First-principles data

## Ta5Nb3C2N2 (space group Pm)
GGA-PBEsol results
calculated band gap: 0.00 eV

## rhombohedral Hf2Ti3CN4 (space group No. 160), neutral nitrogen on the carbon site, 40-atom cell, from the pure elements
PET-OMat-S (machine-learned potential) results
defect formation energy: -1.62 eV

## trigonal InAlN2 (space group No. 156), substitutional cobalt on the aluminum site (site 1 of 3), 1 in 9
GGA-PBEsol results
lattice parameter a: 3.316 Å
lattice parameter c: 16.29 Å
average distance from the impurity site to the 4 nearest atoms: 1.997 Å
lattice volume change on a per-atom basis: 0.153 %

## GeTiO4 (space group P-421m), (100) surface, 9.1 Å film
rigid-ion Morse (force field) results
surface energy: 1.94 J m⁻²